Computed values

Calculations on KZnP (space group P63/mmc) with r²SCAN yield a calculated direct gap E$_g$^dir of 1.35 eV.

With HSE06, we obtain for KTlO$_2$ (space group R$\bar{3}$m) a calculated direct gap E$_g$^dir of 2.22 eV, a theoretical density of 7.32 g cm⁻³ and a formation energy ΔE$_{cp}$ relative to the most competing phases of -102 meV per atom.

With HSE06, we obtain for Sr2BiI (space group R-3m) a calculated direct gap E$_g$^dir of 1.58 eV.

With HSE06, we obtain for K$_4$BeP$_2$ (space group R$\bar{3}$m) a calculated direct gap E$_g$^dir of 1.93 eV.

With HSE06, we obtain for Cs$_2$AgAlF$_6$ (space group Fm$\bar{3}$m) a calculated direct gap E$_g$^dir of 5.70 eV.

Calculations on MgBeTe$_2$ (space group I$\bar{4}$2d) with HSE06 yield a calculated direct gap E$_g$^dir of 2.86 eV, a calculated E$_g$^SOC of 2.58 eV, a theoretical density of 4.36 g cm⁻³ and a formation energy ΔE$_{cp}$ relative to the most competing phases of 39 meV per atom.

In experiments on BeTe (F-43m), the smallest direct gap is 4.1 eV (298 K). With r²SCAN, we obtain for B3 BeTe a calculated direct gap E$_g$^dir of 4.04 eV.

Calculations on Cs$_2$AgYBr$_6$ (space group Fm$\bar{3}$m) with HSE06 yield a calculated direct gap E$_g$^dir of 5.08 eV.

Calculations on KLiTe (space group P6$_3$/mmc) with r²SCAN+rVV10 yield a calculated direct gap E$_g$^dir of 3.00 eV.

With r²SCAN+rVV10, we obtain for elpasolite Cs2NaLuCl6 (space group Fm-3m) (no spin) a calculated direct gap E$_g$^dir of 5.94 eV.

With HSE06, we obtain for K2Mg(CO3)2 (space group R-3m) a calculated direct gap E$_g$^dir of 6.18 eV.

Calculations on Tl2HgSnTe4 (space group I-42m, No. 121) with HSE06 yield a calculated direct gap E$_g$^dir of 0.81 eV.

With HSE06, we obtain for ordered Mg$_{0.75}$Cd$_{0.25}$S (space group P$\bar{4}$3m) a calculated direct gap E$_g$^dir of 3.77 eV.

With HSE06, we obtain for Cs2AgLuBr6 (space group Fm-3m) a calculated direct gap E$_g$^dir of 4.84 eV.

In the lab, Cs2LiYBr6 (Fm-3m) shows a band gap of 5.7 eV. Calculations on Cs$_2$LiYBr$_6$ (space group Fm$\bar{3}$m) with HSE06 yield a calculated direct gap E$_g$^dir of 5.28 eV.

With HSE06, we obtain for ThRhSb (space group F-43m) a calculated direct gap E$_g$^dir of 1.66 eV.